DFT results

rev-vdW-DF2 predicts that the reaction Hf(CH3O)(MeCp)* → Hf(CH3O)* + (MeCp)* on Hf/N-terminated HfN(100) has a d(Hf–C) at the transition state for the bond being cleaved of 2.79 Å, a ν_imag of the transition state (magnitude, slab frozen) of 21 1/cm, a net adsorbate charge at the transition state from Bader analysis of -0.48 e and a ΔZPE‡ (forward) of -0.05 eV.